Calculated properties

Calculations on the gas-phase reaction Ba(allyl)2 → Ba(allyl) + allyl with CCSD(T)//PBE0-D3(BJ) (remark: not checked against measurements; the program warned about an electronic state) yield a bond-breaking enthalpy at 298 K of 231.9 kJ mol⁻¹.
With HSE06, we obtain for interstitial O near the interface of SiO2 on Si3N4 (0.5 Å into the amorphous Si3N4 from interface 1, bonded to 2 Si at charge +1, bonded to 2 Si at charge -2) (remark: one site in one model) a net magnetic moment (spin only) in charge state +1 of 1 μ_B, a shortest bond length of the O atom, to Si, charge state +1 of 1.615 Å, a net atomic charge on the O atom from IAO population analysis, charge state +1 of -0.89 e and a Hirshfeld spin population of the most spin-polarized atom, N, charge state +1 of 0.38 μ_B.
With HSE06 + transition-state theory with a kT/h prefactor, we obtain for a Si dangling bond (backed by three C) near the interface of SiO2 on the polar faces of 4H-SiC (0.8 Å into the 4H-SiC from interface 1, the Si face, (0001), of 4H-SiC against SiO2, total charge 0, reaction: Si-Cl + H2O → Si-OH + HCl) (remark: one path at one site in one model; an end point may not be fully relaxed; not checked against measurements) a decadic logarithm of the forward rate constant in 1/s, corrected for zero-point energy, at 125 °C of -8.4, a decadic logarithm of the forward rate constant in 1/s, corrected for zero-point energy, at 400 °C of 0.5, a base-10 logarithm of the reverse rate constant (s⁻¹) including zero-point energy at 125 °C of -12.7 and a base-10 logarithm of the reverse rate constant (s⁻¹) including zero-point energy at 400 °C of -2.0.
With DD-PBE0, we obtain for the F-for-O substitution in amorphous In-Zn oxide with 5 In to every 1 Zn (relative to half a molecule each of F₂ and O₂, electron chemical potential at the CBM, O site originally bonded to In at 2.04, 2.06 and 2.08 Å) (remark: a learned potential made the glass; not checked against measurements; one site in one model; the ion has left its site, so it's more like an interstitial near a neutral vacancy) a ΔEf (charge -1) of -0.31 eV.
Calculations on an oxygen divacancy (VO–VO) in tetragonal HfSiO₄ (space group I4₁/amd) (charge -3, spin 1/2, about C1 symmetry, nucleus: O with 1 Si at 1.62 Å and 2 Hf at 2.17 to 2.36 Å, 3.7 Å from the atom with the most spin) with r2SCAN on HSE06 geometries (remark: in a test radical the isotropic part was over 25% off the all-electron value) yield a ¹⁷O isotropic hyperfine coupling constant of -14.4 MHz and an anisotropic part b of the ¹⁷O hyperfine interaction (A∥ = a_iso + 2b) of -1.78 MHz.
With transition-state theory on optB88-vdW//r2SCAN+rVV10, we obtain for bis(cyclopentadienyl)dimethylhafnium adsorbed on a full inhibitor layer of bis(dimethylamino)dimethylsilane (bound by SiMe2(NMe2)2 + H* → SiC4H12N* + C2H7N; 1.7 per nm²), less one molecule per cell, on amorphous HfO₂ surface with an OH density of 6.7 nm⁻² (A = 1.19 nm² per cell) (remark: not checked against measurements; one patch of a glass that a learned potential made; with estimated vibrations) an Arrhenius Ea for molecular desorption at 250 °C of 1.25 eV, a log10 k_des (k_des in s⁻¹) for desorption of the intact molecule at 150 °C of 2.9, a log10 k_des (k_des in s⁻¹) for desorption of the intact molecule at 250 °C of 5.8 and a log10 k_des (k_des in s⁻¹) for desorption of the intact molecule at 350 °C of 7.7.
Calculations on the gas-phase reaction Mn(CO)4 → Mn(CO)3 + CO with a collision-limit estimate on PBE0-D3(BJ) (remark: not checked against measurements; the functionals disagree widely; a ground state's spin is unsure) yield a maximum possible log10 k∞ at 200 °C, k∞ in s⁻¹ of 5.1, a maximum possible log10 k∞ at 300 °C, k∞ in s⁻¹ of 7.6 and a maximum possible log10 k∞ at 400 °C, k∞ in s⁻¹ of 9.3.
Calculations on gaseous FeO(OH)2 (name: dihydroxooxoiron) with B2GP-PLYP-D3(BJ)//ωB97X-D3(BJ) (remark: not checked against measurements; spin-contaminated) yield a vertical ionisation energy (VIE) of 10.09 eV and an E(neutral) − E(anion) with both at the neutral equilibrium geometry of 2.73 eV.
Calculations on the gas-phase reaction Se(OtBu)2 → Se(OH)(OtBu) + Me2C=CH2 with CCSD(T)//PBE0-D3(BJ) (remark: not checked against measurements) yield a reaction enthalpy at 298 K of 74.3 kJ mol⁻¹.
With r2SCAN+rVV10, we obtain for an m-Hf₀.₅Zr₀.₅O₂ (001) slab in vacuum (P21/c, 6 cation layers) (strained -1.5% along both in-plane axes, Hf and Zr on alternating atomic planes, nothing adsorbed) (remark: not checked against measurements) a layer-resolved ECoN, cation layer 1 from the higher-E_vac surface of 4.9, a layer-resolved ECoN, cation layer 2 from the higher-E_vac surface of 6.2, a layer-resolved ECoN, cation layer 3 from the higher-E_vac surface of 6.5, a layer-resolved ECoN, cation layer 4 from the higher-E_vac surface of 6.5, a layer-resolved ECoN, cation layer 5 from the higher-E_vac surface of 6.2 and a layer-resolved ECoN, cation layer 6 from the higher-E_vac surface of 4.8.
With DD-r2SCAN, we obtain for a Br atom occupying an O lattice site (BrO) in α-Al₂O₃ (space group R3̄c) (net magnetization 1 μB (q = 0), 0 μB (q = -1)) (remark: one charge is never the lowest (negative U); such values missed their lab check) a full width at half maximum of the emission band at 0 K for hole capture at charge -1 of 0.85 eV.
With PBE0-D3(BJ), we obtain for gaseous AlMe2(nBu) a dipole moment μ of 0.90 D, an ε_HOMO of -6.96 eV, a theoretical HOMO-LUMO separation of 6.67 eV, a ZPE of 505.6 kJ mol⁻¹, a standard molar entropy at 298 K of 436 J/(mol K) and a harmonic ν̃ of the most intense IR band of 746 cm-1.